Simulation summary

| Compound | Symmetry | Case | Functional | Remark | Result |
|---|---|---|---|---|---|
| PbO<sub>2</sub> | C2/m | uniaxially strained by +1% along [010] | PET-OMat-S (machine-learned potential) | - | strain energy 0.671 meV atom⁻¹; σ<sub>uniaxial</sub> (tensile > 0) 1.421 GPa |
| 27R-SiC | - | uniaxially strained by +1% along [0001] | r2SCAN | - | strain energy 1.804 meV atom⁻¹; σ<sub>uniaxial</sub> (tensile > 0) 5.561 GPa |
| Cd<sub>2</sub>Hg<sub>2</sub>ZnSe<sub>5</sub> | Cm | (001)-plane biaxial strain: +1.5%, cell clamped out of plane | LDA | - | strain energy 4.839 meV atom⁻¹; average in-plane stress (σ<sub>xx</sub> + σ<sub>yy</sub>)/2 (tensile > 0) 1.864 GPa |
| InAl<sub>4</sub>PAs<sub>4</sub> | R3m | uniaxially strained by -1.5% along [0001] | OFR2 | - | strain energy 2.303 meV atom⁻¹; σ<sub>uniaxial</sub> (tensile > 0) -1.939 GPa |
| CuPt-type In<sub>0.5</sub>Al<sub>0.5</sub>P | - | [0001] axis strained by +2%, remaining dimensions unchanged | GFN1-xTB (tight binding) | - | strain energy 3.566 meV atom⁻¹; σ<sub>uniaxial</sub> (tensile > 0) 2.356 GPa |
| Ni3C | R-3c | +2% biaxial strain in the (10-10) plane | PET-OMAD-S (machine-learned potential) | - | strain energy 6.169 meV atom⁻¹; average in-plane stress (σ<sub>xx</sub> + σ<sub>yy</sub>)/2 (tensile > 0) 5.272 GPa |
| Cd<sub>4</sub>SSe<sub>2</sub>Te | R3m | (10-10) in-plane biaxial strain of +2% | PBEsol | - | strain energy 4.819 meV atom⁻¹; average in-plane stress (σ<sub>xx</sub> + σ<sub>yy</sub>)/2 (tensile > 0) 1.344 GPa |
| Al<sub>3</sub>P<sub>2</sub>As | Imm2 | (001) in-plane biaxial strain of -1.6% | PET-OMAD-S (machine-learned potential) | - | strain energy 3.847 meV atom⁻¹; average in-plane stress (σ<sub>xx</sub> + σ<sub>yy</sub>)/2 (tensile > 0) -1.845 GPa |
| MgHg<sub>3</sub>SSe<sub>2</sub>Te | Cm | (100) in-plane biaxial strain of +1.2% | SevenNet-l3i5+D3(BJ) (machine-learned potential) | - | strain energy 1.745 meV atom⁻¹; average in-plane stress (σ<sub>xx</sub> + σ<sub>yy</sub>)/2 (tensile > 0) 0.798 GPa |
| Zn2GeTe4 | I-42m | +0.75% uniaxial strain along [100] | r2SCAN | - | strain energy 0.184 meV atom⁻¹; σ<sub>uniaxial</sub> (tensile > 0) 0.255 GPa |
| zinc-blende BeSe | F-43m | sheared by +1.12% between the [001] and [110] axes | PBEsol | - | strain energy 0.452 meV atom⁻¹; shear stress component 0.752 GPa |
| HfSn<sub>4</sub>S<sub>6</sub>Se<sub>4</sub> | P3m1 | (0001) in-plane biaxial strain of -1.5% | rVV10 | - | strain energy 4.518 meV atom⁻¹; average in-plane stress (σ<sub>xx</sub> + σ<sub>yy</sub>)/2 (tensile > 0) -2.003 GPa |
| 2H-SnS<sub>2</sub> | P-3m1 | uniaxially strained by -2% along [1-100] | PET-OMAD-S+D3(BJ) (machine-learned potential) | - | strain energy 2.846 meV atom⁻¹; σ<sub>uniaxial</sub> (tensile > 0) -2.176 GPa |
| CsCl2 | I4/mmm | -1.5% uniaxial strain along [100], other dimensions held | r2SCAN | - | strain energy 0.512 meV atom⁻¹; σ<sub>uniaxial</sub> (tensile > 0) -0.273 GPa |
| WPd2Ag | P4/mmm | +1.5% biaxial strain in the (001) plane, other dimensions held | EAM (force field) | - | strain energy 6.169 meV atom⁻¹; average in-plane stress (σ<sub>xx</sub> + σ<sub>yy</sub>)/2 (tensile > 0) 3.875 GPa |
| zircon-type HfSiO<sub>4</sub> | - | (100) in-plane biaxial strain of -1% | PBEsol | - | strain energy 3.808 meV atom⁻¹; average in-plane stress (σ<sub>xx</sub> + σ<sub>yy</sub>)/2 (tensile > 0) -5.772 GPa |
| WMoS4 | P-6m2 | +4.5% biaxial strain in the (0001) plane, other dimensions held | GFN1-xTB (tight binding) | doubtful: it relaxed to a cell whose proportions differ from the given one's by over 8% | strain energy 44.14 meV atom⁻¹; average in-plane stress (σ<sub>xx</sub> + σ<sub>yy</sub>)/2 (tensile > 0) 8.333 GPa |
| ordered Si<sub>0.5</sub>Ge<sub>0.5</sub> | P-3m1 | (0001) in-plane biaxial strain of -1.5% | PBEsol | - | strain energy 6.243 meV atom⁻¹; average in-plane stress (σ<sub>xx</sub> + σ<sub>yy</sub>)/2 (tensile > 0) -3.213 GPa |
| WO3 | Pm-3m | +1.2% biaxial strain in the (111) plane | r2SCAN | - | strain energy 3.934 meV atom⁻¹; average in-plane stress (σ<sub>xx</sub> + σ<sub>yy</sub>)/2 (tensile > 0) 3.828 GPa |
| CaTiF6 | Fm-3m | -1% uniaxial strain along [110] | SevenNet-l3i5 (machine-learned potential) | - | strain energy 0.198 meV atom⁻¹; σ<sub>uniaxial</sub> (tensile > 0) -0.350 GPa |
| YBiO<sub>2</sub>I<sub>2</sub> | P4mm | (001) in-plane biaxial strain of +2% | MACE-MPA-0+D3(BJ) (machine-learned potential) | - | strain energy 7.804 meV atom⁻¹; average in-plane stress (σ<sub>xx</sub> + σ<sub>yy</sub>)/2 (tensile > 0) 2.527 GPa |
| KGaSnS4 | I-4 | -0.75% biaxial strain in the (001) plane | LDA | - | strain energy 0.411 meV atom⁻¹; average in-plane stress (σ<sub>xx</sub> + σ<sub>yy</sub>)/2 (tensile > 0) -0.332 GPa |
| CaIr<sub>2</sub>SiGe | I4mm | (100) in-plane biaxial strain of +1% | PET-OMat-S (machine-learned potential) | - | strain energy 2.400 meV atom⁻¹; average in-plane stress (σ<sub>xx</sub> + σ<sub>yy</sub>)/2 (tensile > 0) 2.167 GPa |
| CdSn<sub>2</sub>Se<sub>2</sub>Te | P3m1 | (0001)-plane biaxial strain: +3%, cell clamped out of plane | PBEsol | - | strain energy 17.67 meV atom⁻¹; average in-plane stress (σ<sub>xx</sub> + σ<sub>yy</sub>)/2 (tensile > 0) 3.374 GPa |
| B-V2O5 | C2/c | +3% shear strain between [001] and [010] | r2SCAN | - | strain energy 1.163 meV atom⁻¹; shear stress component 1.252 GPa |
| Pb3Sn3SeS5 | Cm | +1.5% biaxial strain in the (100) plane, other dimensions held | PBEsol | - | strain energy 3.176 meV atom⁻¹; average in-plane stress (σ<sub>xx</sub> + σ<sub>yy</sub>)/2 (tensile > 0) 1.248 GPa |
| InGa<sub>2</sub>Al<sub>3</sub>As<sub>6</sub> | P3m1 | (0001) in-plane biaxial strain of +3% | r²SCAN+D3(BJ)-ATM | - | strain energy 20.82 meV atom⁻¹; average in-plane stress (σ<sub>xx</sub> + σ<sub>yy</sub>)/2 (tensile > 0) 4.501 GPa |
| GeSi3 | Cmcm | -0.75% biaxial strain in the (001) plane | PBEsol | - | strain energy 1.432 meV atom⁻¹; average in-plane stress (σ<sub>xx</sub> + σ<sub>yy</sub>)/2 (tensile > 0) -1.492 GPa |
| ordered Mg<sub>0.5</sub>Hg<sub>0.5</sub>Se | I-42d | uniaxially strained by -2% along [001] | TM | - | strain energy 0.687 meV atom⁻¹; σ<sub>uniaxial</sub> (tensile > 0) -0.380 GPa |
| Sb<sub>2</sub>O<sub>5</sub> | Fdd2 | (001) in-plane biaxial strain of +2% | r2SCAN | doubtful: two programs disagree under PBEsol | strain energy 4.005 meV atom⁻¹; average in-plane stress (σ<sub>xx</sub> + σ<sub>yy</sub>)/2 (tensile > 0) 2.122 GPa |
| A15 Nb<sub>3</sub>Ge | Pm-3n | [001] axis strained by +3%, remaining dimensions unchanged | r2SCAN | doubtful | strain energy 7.755 meV atom⁻¹ |
| hexagonal CdSe | - | uniaxially strained by +2% along [1-100] | BEEF-vdW | - | strain energy 1.264 meV atom⁻¹; σ<sub>uniaxial</sub> (tensile > 0) 0.771 GPa |